Computed values

magnesium tin selenide (Mg₄SnSe₅) [R3̄m] by DFT (r2SCAN) => density 4.640 g/cm³, mean distance to the nearest neighbour 2.772 Å, lattice constant a 3.935 Å, lattice constant c 48.90 Å, mean distance from the Mg site to its 6 nearest neighbours 2.752 Å
ruthenium indium fluoride (RuInF₆) [R3̄m] by DFT-PBEsol (remark: not the ground state) => density 4.462 g/cm³, mean distance to the nearest neighbour 2.001 Å
AuGaClBr₃ [P1] by DFT-PBEsol (remark: doubtful) => density 4.428 g/cm³, mean distance to the nearest neighbour 2.305 Å, lattice constant a 6.050 Å
K₂Na₂PoSe [P4/nmm] by DFT-PBEsol => density 3.520 g/cm³, mean distance to the nearest neighbour 3.172 Å, lattice constant a 4.913 Å, lattice constant c 16.11 Å, mean distance from the Se site to its 9 nearest neighbours 3.269 Å
iron gallium oxide (Fe₂Ga₂O₅) [P3̄m1], magnetic moments reversed on every other (112̄0) plane by r²SCAN+rVV10 => density 5.608 g/cm³, mean distance to the nearest neighbour 1.927 Å
Sc₂B₃N₅ [I4̄m2] by DFT (r2SCAN) => density 3.651 g/cm³, mean distance to the nearest neighbour 1.758 Å, lattice constant a 2.831 Å, lattice constant c 21.84 Å, mean distance from the Sc site to its 4 nearest neighbours 2.022 Å
Lu2Te3 [R-3m] by r²SCAN+D3(BJ) => density 6.967 g/cm³, mean distance to the nearest neighbour 2.963 Å, lattice constant a 4.270 Å, lattice constant c 33.17 Å, mean distance from the Te site to its first shell of neighbours 3.038 Å; vs experiment: Lu2Te3 (Fddd): density = 7.8 g/cm³
AlGa₃Si₄O₁₄ [P1] by DFT-PBEsol => density 3.931 g/cm³, mean distance to the nearest neighbour 1.661 Å, lattice constant a 5.251 Å, lattice constant b 5.264 Å, lattice constant c 9.426 Å, mean distance from the Si site to its 4 nearest neighbours 1.638 Å
titanium vanadium molybdenum sulfide (Ti₂VMoS₈) [Pmm2] by r²SCAN+rVV10 => density 3.726 g/cm³, mean distance to the nearest neighbour 2.396 Å, lattice constant a 3.252 Å, lattice constant b 12.12 Å, lattice constant c 5.645 Å, mean distance from the S site to its 3 nearest neighbours 2.403 Å
K2MnFeC6N6 [Fm-3m] by DFT (r2SCAN) => density 2.010 g/cm³, mean distance to the nearest neighbour 1.595 Å, lattice constant a 10.45 Å, mean distance from the K site to its 24 nearest neighbours 3.743 Å
Cu2GaAlO2Se2 [C2] by DFT (r2SCAN) => density 5.349 g/cm³, mean distance to the nearest neighbour 2.068 Å, lattice constant a 7.385 Å, lattice constant b 9.402 Å, lattice constant c 4.940 Å, β of the conventional cell 131.5 °
Ga [Pm-3n] by DFT (r2SCAN) => density 6.325 g/cm³, mean distance to the nearest neighbour 2.713 Å, lattice constant a 5.271 Å, mean distance from the Ga site to its first shell of neighbours 3.037 Å; vs experiment: Ga (orthorhombic, Cmce): density = 5.904 g/cm³